Simulation summary

Calculations on LaSc2In2N5 (space group R3m) (on the lattice of YSc2In2N5) with DFT-PBE yield a mean distance to the nearest neighbour of 2.300 Å and a mean distance from the La site to its 6 nearest neighbours of 2.484 Å.
Calculations on gamma-Ge₃N₄ (space group Fd-3m, cubic) (under biaxial strain of +2% in the (111) plane) with PET-OMat-S (machine-learned potential) yield a volume of 10.6 Å³ per atom.
Calculations on InB₅As₆ (space group Amm2, orthorhombic) with DFT (LDA) (remark: doubtful: it includes the strain energy of another functional's geometry) yield a formation energy of 0.61 eV per atom.
With WC, we obtain for CdZnS2 (space group P3m1) a formation energy of -0.70 eV per atom.
Calculations on indium aluminum phosphide (InAlP₂) (space group P3m1, trigonal) with DFT-PBEsol yield a calculated smallest direct gap of 1.554 eV. When Al0.5In0.5P (alloy, F-43m) is measured, the smallest direct gap is 2.61 eV (film, 6e+17 carriers per cm³, p-type cladding layer in laser structure, photoreflectance).
With DFT (LDA), we obtain for tantalum molybdenum selenide (TaMoSe₄) (space group P-6m2, hexagonal) ((0001) biaxial strain, ε_∥ = +2.4%, ε_⊥ = 0) a density of states within about 0.2 eV of the Fermi level of 0.450 states/eV per atom, an energy relative to the unstrained cell of 16.73 meV/atom and a mean in-plane stress, positive in tension of 5.290 GPa.
With DFT-PBE, we obtain for lithium beryllium arsenide (LiBeAs) (space group P6₃/mmc, hexagonal) a shear modulus (Hill average) of 35.46 GPa, a Young's modulus (Hill average) of 85.70 GPa, an elastic constant C11 of 183.6 GPa, an elastic constant C12 of 49.09 GPa and an elastic constant C13 of 10.61 GPa.
Calculations on Ga3N2Sb (space group I-4m2) with DFT-PBEsol yield a volume of 16.2 Å³ per atom.
With DFT-PBEsol, we obtain for the Ca-Sc-Sn compound CaSc₂Sn₂ (space group P4mm, tetragonal) a formation energy of -0.29 eV per atom.
Calculations on SnMoSe₂Te₂ (space group P-6m2, hexagonal) with PBE+D3(BJ) yield a lowest optical phonon at the zone centre (negative if imaginary) of 15.63 cm⁻¹.
With optB88-vdW, we obtain for NbMoS3Se (space group P3m1) (at 1.5 GPa) a density of states within about 0.4 eV of the Fermi level of 0.367 states/eV per atom.
Calculations on magnesium manganese aluminum selenide (Mg₂Mn₃AlSe₈) (space group R-3m, rhombohedral) (under biaxial strain of -1% in the (11-20) plane) with DFT-PBEsol yield a volume of 21.7 Å³ per atom.
With MACE-MPA-0+D3(BJ) (machine-learned potential), we obtain for hafnium zirconium titanium sulfide (HfZrTi₂S₈) (space group Pm, monoclinic) a lowest optical phonon at the zone centre (negative if imaginary) of 76.15 cm⁻¹.
Calculations on BiP₃Se₂Te₄ (space group Imm2, orthorhombic) with DFT-r2SCAN (remark: doubtful: it includes the strain energy of another functional's geometry) yield a formation energy of 0.25 eV per atom.
Calculations on ZrRuGe₂Si₂ (space group C2, monoclinic) (uniaxial strain ∥ [010]: -3%, transverse dimensions constant) with DFT-PBEsol (remark: doubtful: the average over energy may be far from the value at the Fermi level itself, and can even change the other way) yield a density of states within about 0.2 eV of the Fermi level of 0.216 states/eV per atom.
Calculations on ruthenium cobalt nickel silicide (Ru₂Co₂NiSi₁₀) (space group R3m, rhombohedral) (-0.75% strain applied along the [0001] axis) with DFT-PBE yield a volume of 13.8 Å³ per atom.